Simulation summary

CoSi2 (Fm-3m), interstitial ruthenium atom by DFT-r2SCAN (remark: not checked against measurements) -> E_sol(Ru) vs. bulk Ru -0.45 eV
regular-density glassy SiO2 (structure created by bond switching), one Kr atom, site of lowest insertion energy in one supercell, nearest atom of the unperturbed glass 2.85 Å from its center, tightest contact Kr–O 3.00 Å by PBE0-D3(BJ) on r2SCAN+rVV10 geometries (remark: not checked against measurements; the glass is a bond-switching model) -> binding energy of the dissolved species in the host (free gas as zero, negative if bound) -0.10 eV
aluminum interstitial in amorphous CaMgSi2O6, q = +1, E_F = E_g/2 above the VBM, average of the lowest-energy sites of all cells by DD-PBE0 on r2SCAN geometries (remark: not checked against measurements; a learned potential made the glass) -> E_sol vs. isolated Al atom -4.91 eV
low-k organosilicate glass (SiCOH) with a 1:3 CH3:Si ratio (Si30C10O55H30 supercell), one NH3 molecule, lowest-energy site in one cell, centered 2.68 Å from the nearest atom of the pristine glass, shortest H–H contact 2.51 Å by r2SCAN on r2SCAN+rVV10 geometries (remark: not checked against measurements; the glass is a bond-switching model) -> binding energy of the dissolved species in the host (free gas as zero, negative if bound) -0.27 eV
Mo (Im-3m), F trapped at a vacancy, F coordinated by 5 Mo, vacancy formation energy included, F from HF releasing H2 by RPBE on rescaled r2SCAN geometries (remark: not checked against measurements) -> energy of solution ΔE_sol (ZPE not included) 4.12 eV, ZPE-corrected solution energy (ZPE from r2SCAN) 4.05 eV
a-Ta2O5, one Ar atom, site of lowest insertion energy in one supercell, nearest atom of the unperturbed glass 2.59 Å from its center, tightest contact Ar–O 2.76 Å by r2SCAN+rVV10 (remark: not checked against measurements; a learned potential made the glass) -> binding energy of the dissolved species in the host (free gas as zero, negative if bound) 0.17 eV, zero-point vibrational energy (ZPVE) correction to the solution energy 0.03 eV
AlIr (Pm-3m), interstitial fluorine atom, most stable position, F coordination: 2 Al + 2 Ir, F precursor: HF, by-product: H2 by RPBE on rescaled r2SCAN geometries (remark: not checked against measurements; the real crystal is probably full of vacancies, unlike this ideal one) -> energy of solution ΔE_sol (ZPE not included) 4.78 eV, ZPE-corrected solution energy (ZPE from r2SCAN) 4.74 eV
organosilicate glass (SiCOH) with 25% of the bridging O atoms replaced by CH2 (Si32C16O48H32 supercell), one CH4 molecule, lowest-energy site in one cell, centered 2.81 Å from the nearest atom of the pristine glass, shortest H–H contact 2.49 Å by rev-vdW-DF2 on r2SCAN+rVV10 geometries (remark: not checked against measurements; the glass is a bond-switching model) -> binding energy of the dissolved species in the host (free gas as zero, negative if bound) -0.32 eV
hydrogenated amorphous silicon, with 10% H (modelled as H12Si108), one CO molecule, at one cell's lowest site, centred 2.5 Å from the nearest atom of the undisturbed glass, closest contact O to H 2.53 Å by rev-vdW-DF2 on r2SCAN+rVV10 geometries (remark: not checked against measurements; a learned potential made the glass; for the intact gas, which may also react with the glass) -> binding energy of the dissolved species in the host (free gas as zero, negative if bound) -0.24 eV
porous organosilicate glass (SiCOH) with two methyl groups to three Si (modelled as Si27C18O45H54), one Kr atom, at one cell's lowest site, centred 3.05 Å from the nearest atom of the undisturbed glass, closest contact Kr to H 3.11 Å by r2SCAN on r2SCAN+rVV10 geometries (remark: not checked against measurements; the glass is a bond-switching model) -> binding energy of the dissolved species in the host (free gas as zero, negative if bound) -0.07 eV
Al3Sc (Pm-3m), Co on Sc's site, rich limits set by the pure elements or spontaneous vacancies, ignoring other compounds by DFT-r2SCAN (remark: not checked against measurements) -> Co impurity formation energy in the Al-rich limit, referenced to bulk Co 0.63 eV, Co impurity formation energy in the Sc-rich limit, referenced to bulk Co 2.59 eV
TiSi2 (Fddd), zinc at the silicon position, rich limits from the elemental reference phases or the onset of spontaneous vacancy formation, neglecting secondary compound phases by PBEsol on r2SCAN geometries (remark: not checked against measurements) -> Zn impurity formation energy in the Ti-rich limit, referenced to bulk Zn 0.30 eV, Zn impurity formation energy in the Si-rich limit, referenced to bulk Zn 1.30 eV